Simulation summary

Task: estimate the r2SCAN+rVV10 result for K2LaSbS4 [C2, no. 5] (spin polarization neglected).
Answer: ρ 3.52 g cm⁻³ and cohesive energy 4.12 eV/atom

Task: estimate the r²SCAN result for K2TiTeO6 [Fm-3m, no. 225].
Answer: magnetic moment per atom 0.00 μB/atom

Q: What does r2SCANh give for TiSn7O16 [Immm] (remark: without LO-TO splitting)?
A: The top zone-centre optical mode is 789 cm^-1.

Q: What does r²SCAN give for IrAlSi6 [R-3, no. 148]?
A: The computed band-gap energy is 0.00 eV.

Q: What does r²SCAN give for TaCrGe [P-62m, no. 189]?
A: The largest atom-resolved magnetic moment is 2.49 Bohr magnetons, the saturation magnetization is 0.59 T, the magnitude of the spin polarization at the Fermi level is 54 % and the ferromagnetic stabilization energy relative to the lowest competing magnetic order is 30 meV per magnetic atom.

Task: estimate the r2SCAN+rVV10 result for CsRb2TaTe4 [Pnma].
Answer: ρ 4.83 g cm⁻³, E_hull (compound itself excluded from the hull) -4 meV/atom and cohesive energy 3.60 eV/atom

Q: What does optB86b-vdW give for MgS2O6Cl2 [P-3, no. 147]?
A: The atomic volume is 18.6 Å^3/atom.

Q: What does r²SCAN give for Mn3Ni2Zn [P4/mmm, no. 123]?
A: The atomic volume is 13.1 Å^3/atom.

Task: estimate the r²SCAN result for ErZr3Hg4 [Im-3m, no. 229].
Answer: shear modulus of elasticity 29.5 GPa and Young's modulus E 80.8 GPa

Task: estimate the r²SCAN result for Nb5C4N [R3m, no. 160].
Answer: relative spread of the superconducting gap Δk across the Fermi surface in r2SCAN 53 %, ξ0 (clean limit, r2SCAN) 15 nm, λL (clean limit) 77 nm, r2SCAN-calculated λ × mean-squared phonon energy 1261 meV² and logarithmic moment ω_log of the Eliashberg spectral function at the r2SCAN level 20.4 meV

Q: What does r2SCAN, with independent particles give for orthorhombic PdS2 [Pbca]?
A: The extinction coefficient k of the film at 365 nm is 1.69 and the thin-film refractive index (n) at λ = 365 nm is 2.75.

Task: estimate the r2SCAN+U result for Ba2SrY2Cu2PtO10 [C2/m, no. 12].
Answer: heat of formation -2.51 eV/atom

Q: What does Boltzmann equation in PET-MAD, on a structure that the potential relaxed and DFT didn't give for HfTe5 [Cmcm, no. 63] (temperature: 300)?
A: The average phonon linewidth-to-frequency ratio at 300 K from the Boltzmann transport equation with a machine-learned interatomic potential is 2.09 %, the κC/(κP + κC) at 300 K (phonon BTE, ML potential) is 4.75 %, the four-phonon scattering fraction for heat-carrying phonons at 300 K (BTE, MLIP) is 12.8 % and the phonon mean-free-path at a normalised accumulated thermal conductivity of 0.5 at 300 K (Peierls–Boltzmann equation, ML interatomic potential) is 15.9 nm.

Q: What does r²SCAN give for Fe5AlS8 [F-43m, no. 216]?
A: The resistivity–mean free path product is 38.5 10⁻¹⁶ Ω m², the best-axis ρλ product is 38.5 10⁻¹⁶ Ω m², the ρλ along the worst axis is 38.5 10⁻¹⁶ Ω m² and the charge-current spin polarization Pj (majority spin positive) is -97 %.

Q: What does r²SCAN give for 3R-CuRhO2?
A: The heat of formation is -0.81 eV/atom.

Q: What does r2SCAN+U give for Li2FeInO4 [I-4m2]?
A: The atomic volume is 10.0 Å^3/atom.

Q: What does r²SCAN give for PdO2 [P-3m1, no. 164]?
A: The atomic volume is 11.8 Å^3/atom.

Q: What does GGA-PBEsol give for ThHfN2 [R-3m, no. 166]?
A: The ρ is 13.27 g cm⁻³, the E_hull (compound itself excluded from the hull) is 14 meV/atom and the N(EF) is 0.30 per eV per atom.

Task: estimate the r²SCAN result for Ca3Au7Sn2Ge2 [Imm2, no. 44].
Answer: heat of formation -0.55 eV/atom

Q: What does r²SCAN give for Na2Sr5LaPt2 [C2, no. 5] (spin polarization neglected)?
A: The atomic volume is 42.8 Å^3/atom.

Task: estimate the r²SCAN result for Ba8Bi6O21 [P-1, no. 2].
Answer: magnetic moment per atom 0.00 μB/atom

Task: estimate the r2SCAN+rVV10 result for Os4Te3Se2S3 [R3].
Answer: shear modulus of elasticity 115 GPa and Young's modulus E 282 GPa

Q: What does r2SCAN+U give for TlCuO [R-3c]?
A: The shear modulus of elasticity is 7 GPa and the Young's modulus E is 19 GPa.

Q: What does r2SCAN+rVV10 give for MgAl2Te4 [R-3m]?
A: The heat of formation is -0.66 eV/atom.